formula	space group	case	theory	remark	result
cubic CdTe	-	ε_[110] = +3%, uniaxial	Stillinger-Weber (force field)	-	energy difference ΔE with respect to the unstrained lattice 4.948 meV/atom; uniaxial stress (+ tensile, − compressive) 1.552 GPa
Cs2NiO2	I4/mmm, #139	-	DFT-PBEsol	-	max. atomic spin moment m_s 1.200 μ_B
CaLaAu2As2	P-3m1	-	r²SCAN-L	-	formation energy -0.95 eV per atom
SrMg7O8	P3m1	-	BEEF-vdW	without LO-TO splitting	top zone-centre optical mode 570 cm-1